## Na₂TiTeO₆ (space group R3)
r²SCAN results
electronic dielectric permittivity εel (r2SCAN meta-GGA): 3.58